Task: estimate the PET-MAD-S 1.6 (machine-learned potential) result for Nb7Ta2 (C2/m).
Answer: formation enthalpy 0.00 eV per atom

Task: estimate the BEEF-vdW result for RuIrW2 (Cmmm) (remark: doubtful: it includes the strain energy of another functional's geometry).
Answer: formation enthalpy -0.10 eV per atom

Q: What does PBEsol+D3(BJ) give for Zn3HgS3Se (R3m)?
A: The formation enthalpy is -0.62 eV per atom.

Q: What does PBEsol give for InAgGeTeS3 (P1)?
A: The formation enthalpy is -0.32 eV per atom.

Q: What does BLYP give for PtAuCaGe2 (I-4m2)?
A: The formation enthalpy is -0.55 eV per atom.

Task: estimate the PET-OMat-S (machine-learned potential) result for InCo7 (Fm-3m).
Answer: formation enthalpy 0.19 eV per atom

Task: estimate the r2SCAN result for VTaSiC3 (P3m1).
Answer: formation enthalpy -0.07 eV per atom

Task: estimate the rVV10 result for AgCuMg2Ba2 (Imma) (remark: doubtful: it includes the strain energy of another functional's geometry).
Answer: formation enthalpy -0.15 eV per atom

Task: estimate the PET-MAD-S 1.6 (machine-learned potential) result for Mg2SnHg3Se3Te3 (Cm).
Answer: formation enthalpy -0.57 eV per atom

Experimentally, Al2MgO4 (Fd-3m) has a formation enthalpy of -2299.1 kJ/mol, or -3.4041 eV/atom (298.15 K, oxide melt solution calorimetry).
Q: What does SCAN give for Al2MgO4 (Cmcm) (remark: doubtful: it includes the strain energy of another functional's geometry)?
A: The formation enthalpy is -3.27 eV per atom.

Q: What does mBEEF give for Zr3MoRh2 (P4/mmm) (remark: doubtful: it includes the strain energy of another functional's geometry)?
A: The formation enthalpy is -0.64 eV per atom.

Q: What does HSE06+D3(BJ) give for Mo2WVS6Se2 (P1)?
A: The formation enthalpy is -0.96 eV per atom.